Calculations on ZrMoCoSi2 [No. 119] ((001) in-plane biaxial strain of +0.5%) with PBEsol yield a magnetic moment of 0.2 μ_B/atom.

Calculations on CaMnO3 [No. 140] with r2SCAN yield a magnetic moment of 0.0 μ_B/atom.

With r2SCAN, we obtain for Pb4AlV3O13 [No. 160] a magnetic moment of 0.0 μ_B/atom.

Calculations on FeMnPtNi [No. 10] with PBEsol (remark: not the ground state; doubtful) yield a magnetic moment of 1.4 μ_B/atom.

Calculations on MgMnOTe [No. 6] with PBE yield a magnetic moment of 0.0 μ_B/atom.

Calculations on TiMnSn [No. 150] with PBE yield a magnetic moment of 0.0 μ_B/atom.

With PBEsol, we obtain for V2GeO4F2 [No. 62] ((100) in-plane biaxial strain of +2%) a magnetic moment of 0.4 μ_B/atom.

Calculations on GdPtHgMg [No. 216] with PBE yield a magnetic moment of 1.8 μ_B/atom.

Calculations on MnFeSi4 [No. 97] (at the lattice parameters of MnFeGe4) with PBEsol yield a magnetic moment of 0.4 μ_B/atom.

Calculations on Fe5PtNi4 [P4/mmm] (+1.8% shear strain between [100] and [001]) with PBEsol yield a magnetic moment of 1.6 μ_B/atom.

Calculations on melilite Sr2FeSi2O7 with PBE+U yield a magnetic moment of 0.0 μ_B/atom.

Calculations on Fe6CoPt [No. 123] (uniaxially strained by -1% along [110]) with revPBE yield a magnetic moment of 2.3 μ_B/atom.